First-principles data

pristine Al(111), O atom (bonded to H and C, and to Al of the surface; donating an H bond to O) of intact adsorbed acetylacetone (enol), surface coverage 0.91 nm⁻²
functional: PBEsol ΔSCF on r²SCAN+rVV10 geometries
remark: its lab check passed, but had no case like this
O 1s binding energy (referenced to the Fermi level, calibrated to one measured line): 533.05 eV

a-InGaO (In:Ga = 1:1), O atom (bonded to 2 In and 2 Ga; 2.88 Å from the defect) at an O vacancy holding one H (charge -1; as H on metal; the missing O was bonded to 4 In; nearest metals In at 2.1 Å, In at 2.3 Å, In at 2.3 Å, In at 2.6 Å and Ga at 3.1 Å)
functional: r2SCAN
remark: such values missed their lab check; a learned potential made the glass; it may ionize in a larger cell; metals trap two of the electrons, and in HSE06 such forms are almost never as stable as charge +1
¹⁷O quadrupolar coupling constant C_Q: -1.65 MHz
quadrupolar asymmetry: 0.81

second transition state in the aqueous cleavage of the Zr-N bond of Zr(OH)3-NH2 (a cluster model of the oxidised surface of a nitride of Zr) by H3PO4, 3 further explicit waters, etchant at 1 mol/L, a path on which the metal first binds the new group; at this point: Zr-O forms
functional: ωB97M-V/SMD//B3LYP-D4
Wiberg index of the scissile Zr–N bond to the leaving group: 0.38
net atomic charge of the zirconium centre from intrinsic atomic orbitals: 1.74 e
charge of the departing N atom in the intrinsic atomic orbital basis: -0.78 e
bond order (Wiberg) of the nascent Zr–O bond: 0.09

second transition state in the aqueous cleavage of the Si-H bond of Si(SiH3)(NH2)(OH)-H (a cluster model of silicon with nitrogen) by HF, 3 further explicit waters, etchant at 1 mol/L, associative path; at this point: Si-H breaks and 3 H transfers
functional: ωB97M-V/SMD//B3LYP-D4
Wiberg index of the scissile Si–H bond to the leaving group: 0.42
net atomic charge of the silicon centre from intrinsic atomic orbitals: 1.42 e
charge of the departing H atom in the intrinsic atomic orbital basis: -0.29 e

amorphous multicomponent oxide with In, Ga and Zn cations in a mole ratio of 1:3:6, Zn atom (bonded to 5 O; 2.40 Å from the defect) at interstitial H (charge -1; as a hydroxyl; nearest metals Zn at 2.4 Å, Zn at 2.4 Å, Zn at 2.6 Å, Zn at 2.7 Å and In at 2.7 Å)
functional: r2SCAN
remark: not checked against measurements; a learned potential made the glass; it may ionize in a larger cell; metals trap two of the electrons, and in HSE06 such forms are almost never as stable as charge +1; without the cell's charged background, about 0.2 eV higher per unit of positive charge; with the core hole its sign may differ
ΔEB(Zn 1s, initial state) with respect to the pristine-film Zn average: -0.52 eV
initial-state contribution to the Zn 1s binding energy shift, referenced to the same atom with no defect present: 0.06 eV

Zr at the symmetric Σ17 [001] tilt grain boundary with (530) boundary plane in bcc Mo, replacing Mo at the most open boundary site, coverage of one solute atom per 0.87 nm²
functional: r2SCAN
remark: this method missed its lab check
impurity segregation energy with respect to the substitutional position in bulk Mo (negative = attractive): -0.72 eV

reaction Ti(NH2)CpCl2* → Ti(NH2)CpCl* + Cl* on N/Ti-terminated TiN(100)
functional: rev-vdW-DF2
remark: this method puts whole depositions too far uphill
ΔE_rxn (species adsorbed separately): -0.17 eV

bare Ru(0001) surface, reaction C4H11OSi* + H2O → SiMe3(OMe) + OH* at a full inhibitor layer of methoxytrimethylsilane (bound by SiMe3(OMe) → SiC4H11O* + ½ H2; 2.5 per nm²), surface cell area 1.57 nm²
functional: optB88-vdW//r²SCAN+rVV10
remark: r2SCAN+rVV10 missed its lab check on layers' densities and losses; some of the layer's molecules broke further as it was packed
ETS relative to the separated reactants: 0.39 eV
final-state energy with products adsorbed, relative to reactants at infinite separation: -0.41 eV
ΔEr for non-interacting reactants going to non-interacting products: 0.46 eV
ΔE, separated reactants → separated products, annealed surface: 0.29 eV
energy cost of desorbing the volatile by-product: 0.86 eV